Calculated properties

Y$_{3}$Pt$_{2}$Ni (space group P4/mmm, #123), substitutional copper on the nickel site (CuNi), 11.1% Cu
functional: DFT-r2SCAN
remark: doubtful: the k-mesh, or the interpolation on it, may be too coarse
mean distance from the doped site to its 8 nearest neighbours: 2.995 Å
change in volume per atom: 0.258 %

Pd4Si (space group Fdd2), Sn substituting for Si, 1 in 6
functional: DFT-PBEsol
mean distance from the doped site to its 8 nearest neighbours: 2.638 Å
change in volume per atom: 0.278 %

HfS$_{3}$ (space group P2$_{1}$/m, #11), substitutional tellurium on the hafnium site (TeHf), 25% Te
functional: HSE06+D3
remark: doubtful: the cells may differ in a second way, such as a distortion that only some of them made, so their differences needn't come from the stated change
mean distance from the doped site to its 8 nearest neighbours: 2.714 Å

Sc$_{3}$Rh$_{2}$Pt (space group P4/mmm, #123), substitutional titanium on the scandium site (TiSc) (next to 4 Pt and 4 Rh), 8.33% Ti
functional: DFT-r2SCAN
mean distance from the doped site to its 8 nearest neighbours: 2.729 Å
change in volume per atom: -0.903 %

breyite (CaSiO3) (space group P-1), Ta substituting for Ca (site 2 of 3), 1 in 6
functional: DFT-r2SCAN
remark: doubtful: the result may have an error that comes from the set-up or the analysis
mean distance from the doped site to its 8 nearest neighbours: 2.510 Å

CsCl-type VRu, substitutional iron on the vanadium site (Fe$_{V}$), 1 in 16
functional: DFT-r2SCAN
mean distance from the doped site to its 8 nearest neighbours: 2.635 Å

ScAlO3 perovskite (space group Pnma), Rh substituting for Sc, 1 in 8
functional: DFT-HSE06
remark: doubtful: a label or description may not fit the structure that was computed
mean distance from the doped site to its 8 nearest neighbours: 2.250 Å

dreyerite (BiVO$_{4}$), substitutional cobalt on the bismuth site (Co$_{Bi}$), 12.5% Co
functional: DFT-HSE06
remark: doubtful: the result may have an error that comes from the set-up or the analysis
mean distance from the doped site to its 8 nearest neighbours: 2.310 Å

IrGe$_{4}$ (space group P3$_{1}$21, #152), substitutional yttrium on the iridium site (YIr), 1 in 6
functional: DFT-r2SCAN
mean distance from the doped site to its 8 nearest neighbours: 3.104 Å
change in volume per atom: 4.363 %

Pt2Si (space group I4/mmm), Cd substituting for Si, 1 in 8
functional: DFT-r2SCAN
mean distance from the doped site to its 8 nearest neighbours: 2.639 Å

La$_{2}$Zr$_{2}$O$_{7}$ (space group Fd$\bar{3}$m, #227), substitutional titanium on the lanthanum site (TiLa), 1 in 8
functional: DFT-HSE06
remark: doubtful: the result may have an error that comes from the set-up or the analysis
mean distance from the doped site to its 8 nearest neighbours: 2.509 Å

La$_{2}$SbTe$_{3}$ (space group P4/nmm, #129), substitutional phosphorus on the tellurium site (PTe) (site 1 of 3), 8.33% P
functional: DFT-r2SCAN
remark: doubtful: the cell's symmetry or starting geometry may have kept it from a lower structure
mean distance from the doped site to its 8 nearest neighbours: 3.229 Å